First-principles data

GGA-PBEsol run on B19 CdAu (No. 51) finished: resistivity at 300 K = 6.2 μΩ cm
GGA-PBEsol run on Hf2MoAg (P4/mmm) finished: resistivity at 300 K = 21.7 μΩ cm
GGA-PBEsol run on CaF2-type NiSi2, +1% biaxial strain parallel to (001) finished: resistivity at 300 K = 10.9 μΩ cm [experiment: unstrained NiSi2 (Fm-3m): resistivity = 50 μΩ cm (approximate value, silicide formed at 750 C)]
r²SCAN run on Ir3Au (No. 65) finished: resistivity at 300 K = 18.1 μΩ cm
GGA-PBEsol run on NiAl3 (Cmcm) finished: resistivity at 300 K = 9.3 μΩ cm [experiment: NiAl3 (Pnma): resistivity = 28.8 μΩ cm]
GGA-PBEsol run on Pd3Ag (No. 25) finished: resistivity at 300 K = 15.8 μΩ cm
r²SCAN run on La2AgAl7 (P4mm) finished: resistivity at 300 K = 43.9 μΩ cm
GGA-PBEsol run on LaAgAlSi2 (I4mm) finished: resistivity at 300 K = 25.5 μΩ cm
GGA-PBEsol run on CuSn2 (No. 225) finished: resistivity at 300 K = 7.1 μΩ cm
GGA-PBEsol run on HfVW2 (No. 65) finished: resistivity at 300 K = 16.9 μΩ cm
GGA-PBEsol run on ScHfZnCd (No. 99) finished: resistivity at 300 K = 48.1 μΩ cm
GGA-PBEsol run on Ti2MoZn (No. 225) finished: resistivity at 300 K = 41.1 μΩ cm
GGA-PBEsol run on TiNiSi (No. 12) finished: resistivity at 300 K = 46.2 μΩ cm
r²SCAN run on YPdZnSi2 (No. 119) finished: resistivity at 300 K = 12.4 μΩ cm
GGA-PBEsol run on Zr2MoRh (No. 225) finished: resistivity at 300 K = 16.1 μΩ cm
r²SCAN run on GaSbAs2 (R-3m), on the lattice of GaAlAs2 finished: resistivity at 300 K = 6.1 μΩ cm